Computed values

Calculations on the cadmium-vacancy pair (Cd_{Ga}–Va_{N}) in wurtzite GaN (net spin 1 μB at charge +1 and 0 μB at charge 0) with DD-r²SCAN (remark: one charge is never the lowest (negative U); such values missed their lab check) yield a classical (Franck-Condon) emission energy for radiative electron capture at charge +1 of 1.97 eV, a vertical excitation energy from the defect level to the CBM, initial charge state 0 of 3.57 eV, a photon energy of vertical emission on hole capture at charge 0, if radiative of 0.12 eV and a vertical photoionization energy for hole emission from charge state +1 of 1.72 eV.